r2SCAN meta-GGA predicts that an O atom (bonded to 2 In and 1 Ga; 2.76 Å from the defect) at an O vacancy (charge 0; the missing O was bonded to 1 In, 1 Ga and 1 Zn; nearest metals Zn at 1.7 Å, In at 1.7 Å, Ga at 2.8 Å, In at 3.1 Å and Ga at 3.3 Å) in low-density amorphous InGaZnO4 (5.24 g/cm³) (remark: such values missed their lab check; a learned potential made the glass) has a quadrupole coupling C_Q of ¹⁷O of 4.62 MHz and a field-gradient asymmetry η of 0.78.